Calculated properties

According to r²SCAN+rVV10, Ir single atom on pristine 1T-phase PtS2 monolayer, free-standing (at the transition state for passing through) has a deformation energy of the sheet of 6.31 eV. According to r²SCAN+rVV10, single Fe atom on suspended single-layer 1T-PtS2 with one V_S in the top face (at the transition state for passing through) has a deformation energy of the sheet of 2.59 eV. According to r²SCAN+rVV10, a single Na adatom on suspended single-layer 1H-MoS2 containing one S vacancy in its upper face, at 2% biaxial tension (at the transition state for passing through) has a deformation energy of the sheet of 5.00 eV. According to r²SCAN+rVV10, one Rh atom on a substrate-free 1H-WS2 single layer with an isolated S vacancy in the upper atomic plane of S (at the transition state for passing through) has a deformation energy of the sheet of 6.76 eV. At the r²SCAN+rVV10 level, single Sn atom on freestanding pristine monolayer WSe2 in the 1H phase (at the transition state for passing through) shows a deformation energy of the sheet of 7.67 eV. At the r²SCAN+rVV10 level, one Cr atom on free-standing monolayer 1T-SnS2 with two S vacancies, one in each face and as close as they can be (at the transition state for passing through) shows a deformation energy of the sheet of 2.74 eV. At the r²SCAN+rVV10 level, one Ni atom on free-standing pristine monolayer 1H-WSe2, at 2% biaxial tension (at the transition state for passing through) shows a deformation energy of the sheet of 2.04 eV. At the rev-vdW-DF2 level, one Zn atom on free-standing pristine monolayer 1H-TaS2 (at the transition state for passing through) shows a deformation energy of the sheet of 4.51 eV. At the r²SCAN+rVV10 level, single Pb atom on a freestanding h-BN sheet, one layer thick, with a divacancy (at the transition state for passing through) shows a deformation energy of the sheet of 2.93 eV. At the r²SCAN+rVV10 level, one K atom on a free-standing 1H-WS2 monolayer with an S tetravacancy, two adjacent sites vacant in both the top and bottom faces (at the transition state for passing through) shows a deformation energy of the sheet of 3.28 eV. At the r²SCAN+rVV10 level, one Cu atom on free-standing pristine monolayer 1H-WSe2 (at the transition state for passing through) shows a deformation energy of the sheet of 2.97 eV. At the r²SCAN+rVV10 level, one Sb atom on free-standing monolayer 1H-MoSe2 with O in place of one Se of the upper face (at the transition state for passing through) shows a deformation energy of the sheet of 6.35 eV. According to r²SCAN+rVV10, one Sr atom on free-standing monolayer h-BN with a divacancy (at the transition state for passing through) has a deformation energy of the sheet of 2.85 eV. According to r²SCAN+rVV10, one K atom on a free-standing 1H-MoS2 monolayer with an S tetravacancy, two adjacent sites vacant in both the top and bottom faces (at the transition state for passing through) has a deformation energy of the sheet of 2.60 eV. According to r²SCAN+rVV10, Ag adatom on a free-standing 1H-WSe2 monolayer with a nearest-neighbour Se divacancy in the top layer (at the transition state for passing through) has a deformation energy of the sheet of 4.73 eV. At the r²SCAN+rVV10 level, single Au atom on suspended h-BN monolayer with a tetravacancy centred on one N whose 6 edge atoms are substituted by O (at the transition state for passing through) shows a deformation energy of the sheet of 0.20 eV. At the r²SCAN+rVV10 level, isolated Li atom on defective free-standing ML GaS (one V_S, upper face) (at the transition state for passing through) shows a deformation energy of the sheet of 1.27 eV. According to r²SCAN+rVV10, one Cu adatom on free-standing monolayer 1H-MoS2 with a 21.8° pentagon/heptagon tilt grain boundary (S-S bonded) (at the transition state for passing through) has a deformation energy of the sheet of 1.11 eV. According to r²SCAN+rVV10, one Sr atom on free-standing pristine monolayer 1T-ZrS2 (at the transition state for passing through) has a deformation energy of the sheet of 5.23 eV. According to r²SCAN+rVV10, one Y atom on free-standing monolayer 1T-PtS2 with one S vacancy in the upper face (at the transition state for passing through) has a deformation energy of the sheet of 6.12 eV. At the r²SCAN+rVV10 level, single In adatom on a free-standing h-BN monolayer containing a single N vacancy (at the transition state for passing through) shows a deformation energy of the sheet of 7.68 eV. At the r²SCAN+rVV10 level, one Ti atom on free-standing monolayer h-BN with a four-atom hole (one N and its three neighbours) whose 6 rim atoms are replaced by O (at the transition state for passing through) shows a deformation energy of the sheet of 0.45 eV. According to r²SCAN+rVV10, one Al atom on free-standing pristine monolayer 1H-WSe2, at 6% biaxial tension (at the transition state for passing through) has a deformation energy of the sheet of 1.75 eV. At the r²SCAN+rVV10 level, single Zr atom on free-standing graphene with a six-atom vacancy (one ring removed) whose 6 edge atoms are each terminated by one H (at the transition state for passing through) shows a deformation energy of the sheet of 2.20 eV. At the r²SCAN+rVV10 level, one Cs atom on free-standing pristine monolayer 1H-MoSe2 (at the transition state for passing through) shows a deformation energy of the sheet of 7.97 eV. At the r²SCAN+rVV10 level, one Na atom on free-standing monolayer 1H-WS2 with a vacancy of one W and three of its S neighbours (cut from the upper face) (at the transition state for passing through) shows a deformation energy of the sheet of 1.45 eV. At the r²SCAN+rVV10 level, one Mn atom on a substrate-free 1H-WS2 single layer with an isolated S vacancy in the upper atomic plane of S (at the transition state for passing through) shows a deformation energy of the sheet of 5.55 eV. At the r²SCAN+rVV10 level, single K atom on freestanding pristine monolayer WSe2 in the 1H phase (at the transition state for passing through) shows a deformation energy of the sheet of 6.94 eV. At the r²SCAN+rVV10 level, one Nb atom on free-standing monolayer 1H-MoSe2 with two Se vacancies, one in each face and as close as they can be (at the transition state for passing through) shows a deformation energy of the sheet of 5.73 eV. At the r²SCAN+rVV10 level, one Pt adatom on free-standing monolayer 1H-MoS2 with a 21.8° pentagon/heptagon tilt grain boundary (S-S bonded) (at the transition state for passing through) shows a deformation energy of the sheet of 1.96 eV. According to r²SCAN+rVV10, one Ca atom on free-standing monolayer 1H-MoS2 with a vacancy of one Mo and three of its S neighbours (cut from the upper face) (at the transition state for passing through) has a deformation energy of the sheet of 1.96 eV. According to r²SCAN+rVV10, single Fe atom on a freestanding h-BN sheet, one layer thick, with a divacancy (at the transition state for passing through) has a deformation energy of the sheet of 0.97 eV.